Simulation summary

compound, space group, case, functional, remark, result
gaseous Si2H3, -, name: disilenyl radical, B2GP-PLYP-D3(BJ)//ωB97X-D3(BJ), not checked against measurements, vertical ionization energy 8.42 eV; vertical electron affinity 2.07 eV; anion vertical detachment energy 2.20 eV
Pca2_1 HfO₂ (101) slab in vacuum (8 cation layers), -, "polar axis c, at +1.5% biaxial strain, bare", r²SCAN+rVV10, not checked against measurements; it may have no barrier to the lower form; only metastable, mean cation Bader charge in cation layer 7 (counted from the polarization's positive face) 2.65 e; mean cation Bader charge in cation layer 8 (counted from the polarization's positive face) 2.58 e
SiO₂ on fully relaxed (001) Si₀.₂₅Ge₀.₇₅, -, Si atom (bonded to 1 Si at 2.37 Å and 3 Ge at 2.40 to 2.41 Å; 8.0 Å into the Si0.25Ge0.75 from the interface) in a stack, HSE06, one small model of the interface; the alloy is an ordered stand-in, intrinsic-atomic-orbital (IAO) charge of Si (ground state) 0.06 e
Pca2_1 ZrO₂ (111) slab in vacuum (3 cation layers), -, "polar axis c, in-plane lattice relaxed, with areas as cut, bare, faces named by its polarization as cut", r²SCAN+rVV10, "this method missed its lab check; the film left that phase as it relaxed, and what it became depends on the search", change from the bulk in the spacing between cation layers 1 and 2 (counted from the polarization's positive face) 8.0 %; change from the bulk in the spacing between cation layers 2 and 3 (counted from the polarization's positive face) 8.0 %
the reaction AlH(CH3)2* → Al(CH3)2* + H* on Al/Ni-terminated NiAl(110) precovered with 8.5 CO per nm², -, 0.94 nm² cell, r²SCAN+rVV10//rev-vdW-DF2, "the same calculation in rev-vdW-DF2 missed its lab check on clean surfaces' barriers; the products may have a lower form, or attract", reverse activation barrier from the separately adsorbed products 0.46 eV
the fourth transition state in the aqueous cleavage of the Si-N bond of Si(NHSiH3)2(OH)-NHSiH3 (a cluster model of silicon nitride) by water (helped by H3PO4), -, "3 further explicit waters, etchant at 1 mol/L, associative path; at this point: 2 H transfers", ωB97M-V/SMD//B3LYP-D4, -, Si-N Wiberg bond order (bond to the leaving group) 0.42; intrinsic atomic orbital charge on the central Si 1.73 e; intrinsic atomic orbital charge on the leaving N -0.92 e
HF₂⁻-mediated Ge–Si bond scission in the SiGe model cluster Ge(SiH₃)(OH)₂-SiH₃ in water, -, "1 further explicit water, etchant at 1 mol/L, associative path", r²SCAN-D4/SMD//B3LYP-D4, "this method missed its lab check; the change with temperature is unreliable; rough, as its top isn't a saddle; with so few waters the separated reactants lie too high, so the etchant seems too reactive; ωB97M-V's barriers for Ge and SiGe are far above those from measured etch rates", "log10 of the Eyring rate per bond in s⁻¹ (80 °C, 1 mol/L of etchant) -7.3"
the reaction CCHCHCHO* → CCHCHCO* + H* on W(110), -, -, harmonic transition-state theory on r²SCAN+rVV10//rev-vdW-DF2, the same calculation in rev-vdW-DF2 missed its lab check on barriers, "log10 of the forward rate constant in s⁻¹ (200 °C) 11.3; log10 of the forward rate constant in s⁻¹ (300 °C) 11.6; log10 of the forward rate constant in s⁻¹ (400 °C) 11.9; log10 of the backward rate constant in s⁻¹ (300 °C, per site at unit coverages) 3.5"
γ-TiCu, P4/nmm, "(111) top surface, current in that plane and perpendicular to [1-10], single crystal with fully diffuse surfaces", r²SCAN + a Boltzmann size-effect model, not checked against measurements; its bulk resistivity comes from a calculation that missed its lab check, square-wire resistivity at 295 K (5 nm wide) 55.7 μΩ cm; square-wire resistivity at 295 K (10 nm wide) 39.8 μΩ cm; square-wire resistivity at 295 K (20 nm wide) 31.9 μΩ cm
α-AlF₃(011̄2) decorated with a single added AlF₃ unit, -, "ligand transfer F* + SiCl2(CH3)2 → Cl* + SiFCl(CH3)2, which hands Cl to the added Al atom (originally bonded to 5 F), 1.92 nm² cell", r²SCAN+rVV10, -, Bader charge of the reacting Al atom at the transition state 2.63 e; Bader charge of the reacting F atom at the transition state -0.91 e; Bader charge of the reacting Si atom at the transition state 2.95 e; Bader charge of the reacting Cl atom at the transition state -0.75 e
reaction Ni(CH2CHCH2)Cp(g) + 1/3 Si3H8(g) → NiSi(s) + 8/5 CpH(g) + 23/15 H2(g), -, -, r²SCAN+rVV10//rev-vdW-DF2, "this method missed its lab check, putting depositions too far uphill", electronic reaction energy -1.30 eV; reaction free energy with each gas at 1 bar (200 °C) -2.36 eV; reaction free energy with each gas at 1 bar (300 °C) -2.55 eV; reaction free energy with each gas at 1 bar (400 °C) -2.75 eV
"bare Si(100), with buckled dimers (p(2×2))", -, "C atom (bonded to H and 2 C, and to Si of the surface) of intact adsorbed RuCp2, coverage 0.85 per nm²", r²SCAN ΔSCF on r²SCAN+rVV10 geometries, "its lab check passed, but had no case like this; partly dissociated, with a bond stretched by over 18%", "core-level C 1s binding energy (from the vacuum level of the adsorbate-free surface, calibrated to one measured line) 289.20 eV"
Zr-N bond-breaking reaction in wet etching of an oxidized zirconium nitride surface (modeled as the cluster Zr(OH)₃-NH₂) by aqueous H₃PO₄, -, "3 further explicit waters, etchant at 1 mol/L, a second alternative to the lowest path found, a path on which the metal first binds the new group", ωB97M-V/C-PCM//B3LYP-D4, "this method missed its lab check; rough, as a constrained structure stands in for a saddle; the metal has fewer neighbors than in many solids, so may react far more easily than its film; the metal may hold too few waters; ωB97M-V's barriers on metals are below measured ones", Gibbs energy barrier at 25 °C (largest rise from the reactants or any minimum reached first) 100.5 kJ/mol
bare TiN(100), -, "ordered monolayer of the alkyne C6H10 (R-C≡CH → RCC* + ½ H2, R = butyl), 3.2 molecules per nm², 2 per cell", BEEF-vdW on rev-vdW-DF2 geometries, this kind of calculation missed its lab check; such changes were mostly too negative, change in work function on coating 0.87 eV
oxygen vacancy (V_O) in amorphous gallium zinc oxide with Ga:Zn = 1:2, -, mean over sites, HISS + transition-state theory with r²SCAN prefactors, a learned potential made the glass; not checked against measurements, "log10 of the lowest-barrier hop's rate per second (charge +2, the vacancy moves, at 100 °C) 2.2; log10 of the lowest-barrier hop's rate per second (charge +2, the vacancy moves, at 250 °C) 5.4; log10 of the lowest-barrier hop's rate per second (charge +2, the vacancy moves, at 400 °C) 7.1"
"thermal ALD of PtSi on Si-terminated PtSi(011) (axes b < a < c) from PtF6, then SiH3N(CH3)2", -, "doses: 10 Pa for 2 s then 100 Pa for 10 s, with 5 s purges", a mean-field microkinetic model on RPBE//rev-vdW-DF2 (worse than guessing on published processes), "this model missed its lab check; some by-products' volatility is assumed; saturation is unsure, as dense layers rebuild the surface; no growth of PtSi, with solid PtF4 favoured; that may be false, as this functional puts deposition too far uphill", net Pt growth per cycle (100 °C) 0.00 atoms/nm²; net Si growth per cycle (100 °C) 0.00 atoms/nm²
Nb_Mo–H_ad complex in free-standing monolayer 2H-MoSe₂, -, -, rev-vdW-DF2, the same atoms are lower as another defect; such values missed their lab check, transition level above valence band (0/-1) 1.69 eV; transition level below conduction band (0/-1) -0.19 eV; transition level relative to the vacuum level (0/-1) -3.85 eV
polar orthorhombic (Pca21) Hf0.5Zr0.5O2 with Mg on 3.12% of the cation sites and compensating vacancies on 1.56% of the O sites, -, "(001) film at +2% biaxial strain, one quasi-random Zr16Hf15MgO63 cell, single domain, axis 1 the long one and 3 along the polarization as counted from fluorite", PBEsol, not checked against measurements, "piezoelectric constant d33,f of a clamped film (along its normal) -5.66 pm/V"
the gas-phase ion-pair formation e⁻ + NO2 → NO⁺ + O⁻ + e⁻, -, -, r²SCAN-D4//ωB97X-D3(BJ), not checked against measurements, thermochemical threshold energy at 0 K 11.71 eV
C2 adsorbed on the Ru(0001) surface precovered with 3.9 × 10^14 O atoms/cm², -, 1.02 nm² cell, rev-vdW-DF2, -, net Bader charge on the adsorbate -0.93 e; work function change on adsorption 0.27 eV; highest harmonic wavenumber of the adsorbate 1262 cm-1
SiO₂(101) surface in the α-cristobalite phase with a silanol number of 4.9 OH/nm² (single silanols), -, "etch step (*O)3Si(NH2) + HF(g) + H2O(g) → (*O)2SiF(NH2) + *OH + H2O(g) (HF breaking the Si-O back bond, with H2O as the proton's relay), 1.63 nm² cell", r²SCAN+rVV10, -, length of the new Si-F bond in the product 1.60 Å; length of the new O-H bond in the product 0.96 Å
decomposition of adsorbed SiClI to adsorbed SiI and adsorbed Cl on the silicon-terminated (101̄1) face of hexagonal MoSi₂, -, -, optB88-vdW//rev-vdW-DF2, the same calculation in rev-vdW-DF2 missed its lab check; the surface itself rearranges, activation barrier from the adsorbed reactant 0.38 eV
hydrogen interstitial (H_i) in a-InGaZnO₄ quenched at a rate of 3 K/ps, -, -, HSE06 (relaxed in HSE06) + transition-state theory with r²SCAN prefactors, "a learned potential made the glass; the activation energy is too high, to judge by measurements", "standard deviation over samples of the activation energy of the defect's diffusivity (charge +1, 100 to 400 °C) 0.19 eV"
the gas-phase reaction Ga(NEt2) → Ga(NHEt) + C2H4, -, -, ωB97M-V//PBE0-D3(BJ), not checked against measurements, reaction enthalpy at 298 K 77.9 kJ/mol; Gibbs energy of reaction at 298 K and 1 bar 25 kJ/mol; Gibbs energy of reaction at 500 K and 1 bar -12 kJ/mol; Gibbs energy of reaction at 700 K and 1 bar -48 kJ/mol